DFT results

Task: estimate the AM05 result for tetragonal Sc2ZrTiAu8 [I4/mmm].
Answer: DOS near EF (about ±0.4 eV) 0.453 states/eV per atom, near-EF spin polarization 10.83 % and largest single-site spin moment (m_max) 0.375 μB

Task: estimate the r²SCAN result for hexagonal ZrNb5N6 [P-6m2].
Answer: DOS near EF (about ±0.4 eV) 0.238 states/eV per atom